Calculated properties

At the HSE06 level, K3Cd2PtO6 in No. 12 shows a computed gap of one spin of 3.93 eV.
At the r²SCAN level, Nb8Au in No. 139 shows a states at Fermi level with spin-orbit coupling of 0.81 per eV per atom.
At the r²SCAN+rVV10 shifted to the HSE06 gap level, Rb3BrF2 in No. 71 shows an onset of direct absorption at 1 per μm of 6.01 eV, a computed onset above band gap of 0.20 eV, an onset of direct absorption at 10 per μm of 6.81 eV, a direct absorption at 589 nm of 0.00 per μm and an efficiency of an ideal solar cell 0.5 μm thick by direct absorption of 0.0 %.
According to r²SCAN, Ca2AgAu4Al3 in No. 115 has a nearest neighbours (Au–Al) of 2.47 Å, a nearest neighbours (Ag–Au) of 2.71 Å and a nearest neighbours (Ca–Au) of 3.28 Å.